First-principles data

[r2SCAN with the coupling to phonons] AlB₆LiTi (space group No. 183), spin-orbit: if heavy: Sommerfeld coefficient γ in r2SCAN, with any correction for spin-orbit coupling = 5.38 mJ/(mol K²)
[r2SCAN+U, an upper bound] LiMnF3 (space group Pnma): depth of the polar well = 0.0 meV per atom, barrier to reversing the polarisation = 0.0 meV per atom
[r²SCAN] CuSb₃Zr₂ (space group No. 11): density = 7.50 g/cm³, cohesive energy = 4.34 eV/atom, states at Fermi level = 0.346 per eV per atom
[GGA-PBEsol] CaPd (space group No. 63): bulk modulus = 54 GPa